Calculated properties

## Cd4MgHgBe2Te8 (space group Imm2), +3.6% shear strain between [001] and [010]
PBEsol results
hole conductivity effective mass (directional harmonic mean): 0.203 mₑ
E(ε) − E(0): 2.889 meV/atom
σ_shear: 0.834 GPa

## β-Ga2Se3 (space group Cc), +3.6% shear strain between [100] and [010]
GLLB-SC results
hole conductivity effective mass (directional harmonic mean): 0.413 mₑ

## CsCdZn3As3 (space group Pmm2)
r2SCAN results
remark: doubtful: the gap is so narrow that the bands may be inverted
hole conductivity effective mass (directional harmonic mean): 0.276 mₑ

## MgGeO3 (space group P4mm)
rev-vdW-DF2 results
remark: doubtful
hole conductivity effective mass (directional harmonic mean): 1.255 mₑ

## BaAl2Sn2O8 (space group P-3)
LDA+U results
remark: doubtful
hole conductivity effective mass (directional harmonic mean): 7.067 mₑ

## C6F4I2 (space group P2_1/c)
r²SCAN+D3(BJ) results
hole conductivity effective mass (directional harmonic mean): 1.843 mₑ

## PbZnSSe (space group P6_3mc)
vdW-DF-C09 results
hole conductivity effective mass (directional harmonic mean): 0.550 mₑ

## ScNbO4 (space group I41/amd)
r2SCAN results
hole conductivity effective mass (directional harmonic mean): 1.388 mₑ